{"formula": "gaseous CoCp(C2Me2)", "case": "name: (2-butyne)(cyclopentadienyl)cobalt", "xc": "PBE0-D3(BJ)//ωB97X-D3(BJ)", "remark": "the singlet is spin-contaminated, so the true gap may differ much; a ground state's spin is unsure", "E(singlet) − E(triplet) [eV]": 0.24}
{"formula": "interfacial Hf in the Mo(110)/SiO2(0001) coincidence interface (crystalline SiO2, α-quartz structure, O-terminated)", "case": "one solute atom per 1.19 nm², matched at 17:6 surface cells, rotated by 4.7°, SiO2 strained by -0.9% and -4.3%", "xc": "RPBE", "remark": "not checked against measurements; an idealized interface, with no sites tried inside the SiO2; the partner has distorted", "E_seg,min (from a bulk Mo substitutional site, negative if bound) [eV]": -1.49}
{"formula": "initially bare Ge(100), with buckled dimers (p(2×2)), then modified (added Br: 6.3 per nm²)", "case": "recoil ejection of GeBr from the surface, kick along the outward normal to the group GeBr as a whole, which has 3 Ge-Ge bonds to the surface and whose Ge lies 2.18 Å below the highest atom, 1.28 nm² cell at 0 K, one trajectory after a recoil of 7.012 eV", "xc": "r2SCAN molecular dynamics", "magnetic moment summed over the atomic spheres of the GeBr at 17.18 fs [μB]": 0.00, "magnetic moment summed over the atomic spheres of the GeBr at 39.28 fs [μB]": 0.00, "magnetic moment summed over the atomic spheres of the GeBr at 60.11 fs [μB]": 0.00, "magnetic moment summed over the atomic spheres of the GeBr at 88.26 fs [μB]": 0.00, "magnetic moment summed over the atomic spheres of the GeBr at 118.31 fs [μB]": 0.00, "magnetic moment summed over the atomic spheres of the GeBr at 154.31 fs [μB]": 0.00}
{"formula": "intermediate state in Ga-N bond cleavage by HCl(aq) in GaN modeled as the cluster GaCl2(H2O)-NHGa(OH)2(H2O)", "case": "3 further explicit waters, etchant at 1 mol/L, its parts already together, a path on which the metal first binds the new group; at this point: with the bond whole and a new group other than water on the metal", "xc": "ωB97M-V/SMD//B3LYP-D4", "Ga-N WBO (bond to leaving group)": 0.54, "IAO net charge q(Ga) of the central atom [e]": 0.90, "net atomic charge of the leaving N from IAO population analysis [e]": -0.95}